Simulation summary

According to transition-state theory on rev-vdW-DF2//r2SCAN+rVV10, the ligand transfer F* + WCl6 → Cl* + WFCl5, which hands Cl to a top Si atom (originally bonded to 3 O and 1 F) on α-cristobalite SiO2(101) with an F coverage of 4.9 nm⁻² (A = 1.63 nm² per surface cell) (remark: r2SCAN+rVV10 missed its lab check on barriers) has a log10 of the rate of crossing the barrier in s⁻¹ (from the gas at 1 Torr, per free site, 150 °C) of -18.7, a log10 of the rate of crossing the barrier in s⁻¹ (from the gas at 1 Torr, per free site, 250 °C) of -15.1, a log10 of the rate of crossing the barrier in s⁻¹ (from the gas at 1 Torr, per free site, 350 °C) of -12.6, a log10 of the rate constant of crossing the barrier in s⁻¹ (from the adsorbed state, 150 °C) of -10.5, a log10 of the rate constant of crossing the barrier in s⁻¹ (from the adsorbed state, 250 °C) of -6.3 and a log10 of the rate constant of crossing the barrier in s⁻¹ (from the adsorbed state, 350 °C) of -3.5.